Computed values

gas-phase reaction La(iPr-fmd)3 + H2O → La(OH)(iPr-fmd)2 + HiPr-fmd, iPr-fmd: N,N'-diisopropylformamidinato by transition-state theory on ωB97M(2)//PBE0-D3(BJ) (remark: not checked against measurements; the saddle lies below the separated products; the reactants first form a complex; the barrier from the reactants' complex may be much higher) -> base-10 logarithm of the per-molecule reaction rate in s⁻¹ at 300 °C and p(co-reactant) = 100 Pa 6.8, base-10 logarithm of the per-molecule reaction rate in s⁻¹ at 400 °C and p(co-reactant) = 100 Pa 6.1
amorphous In-Ga-Zn oxide (In:Ga:Zn = 1:1:2), O atom (of a hydroxyl; neighbours Zn at 2.14 Å (which has 5 O), In at 2.18 Å (6 O), In at 2.37 Å (6 O); H at 0.967 Å; 0.97 Å from the defect) at interstitial H (charge +1; as a hydroxyl; nearest metals Zn at 2.5 Å, Zn at 2.6 Å, In at 2.7 Å, In at 2.8 Å and Ga at 2.9 Å) by LAK on r2SCAN geometries (remark: such values missed their lab check; a learned potential made the glass; includes a lasting rearrangement of the glass) -> ¹⁷O C_Q -7.01 MHz, asymmetry ηQ of the quadrupole coupling tensor 0.40
the reaction SiClI* → SiCl* + I* on Si-terminated hexagonal MoSi2(10-11) by harmonic transition-state theory on rev-vdW-DF2 (remark: this method missed its lab check on barriers; the surface itself rearranges; the saddle has no imaginary mode on a rigid slab; the barrier may be too low, as DFT didn't follow the whole path) -> log10 kf(200 °C) in s⁻¹ 9.2, log10 kf(300 °C) in s⁻¹ 9.8, log10 kf(400 °C) in s⁻¹ 10.2, log₁₀(k_−1/s⁻¹), reverse step, per site with θ = 1 for each reacting adsorbate, T = 300 °C 4.9
AlHBr2(ads) on W(110) by rev-vdW-DF2 (remark: some starts fell apart, so it may be short-lived) -> change in zero-point vibrational energy (ZPVE) upon adsorption 0.03 eV, Bader charge on the adsorbate (net) -0.17 e, adsorption-induced work function change at a coverage of one adsorbate per 1.14 nm² -0.08 eV, highest-frequency harmonic mode of the adsorbate 1510 1/cm
gas-phase dissociation Ir(allyl)(CO)3 → Ir(CO)3 + allyl by B2GP-PLYP-D3(BJ)//ωB97X-D3(BJ) (remark: not checked against measurements) -> energy required to break the bond at T = 0 K 3.06 eV
an isolated pair of neutral Sn and Ta atoms, lowest electronic state found, head-on collision, by centre-of-mass energy by scalar-relativistic ωB97M-V (remark: not checked against measurements) -> distance of closest approach r0 at E = 300 eV 0.983 angstrom, distance of closest approach r0 at E = 1000 eV 0.738 angstrom, distance of closest approach r0 at E = 3000 eV 0.543 angstrom
ordered Hf0.5Zr0.5O2 [Pc], copper-on-hafnium substitution (Cu_Hf), polar orthorhombic phase, alternating Hf/Zr (001) layers, charge state -3 by DFT (r2SCAN) (remark: such values missed their lab check, which had only other elements) -> initial-state Zr 3d core-level shift ΔEB with respect to the perfect crystal for the atom at 3.0 Å from the defect centre -0.60 eV, initial-state Zr 3d core-level shift ΔEB with respect to the perfect crystal for the atom at 3.2 Å from the defect centre -0.63 eV, initial-state Hf 4f core-level shift ΔEB with respect to the perfect crystal for the atom at 3.2 Å from the defect centre -0.52 eV, initial-state Hf 4f core-level shift ΔEB with respect to the perfect crystal for the atom at 3.4 Å from the defect centre -0.41 eV, initial-state Zr 3d core-level shift ΔEB with respect to the perfect crystal for the atom at 3.5 Å from the defect centre -0.57 eV, initial-state Hf 4f core-level shift ΔEB with respect to the perfect crystal for the atom at 4.0 Å from the defect centre -0.61 eV
am-InGaZnO4, O atom (bonded to 2 Ga and 1 Zn; 3.29 Å from the defect) at an O vacancy (charge 0; the missing O was bonded to 2 Ga and 1 Zn; nearest metals Ga at 2.3 Å, Zn at 2.7 Å, Ga at 3.1 Å, Ga at 3.2 Å and Zn at 3.5 Å) by DFT (r2SCAN) (remark: not checked against measurements; a learned potential made the glass; includes a lasting rearrangement of the glass; with the core hole its sign may differ) -> ΔEB(O 1s, initial state) with respect to the pristine-film O average 0.18 eV, initial-state chemical shift of the O 1s XPS binding energy from the same atom's defect-free value 0.06 eV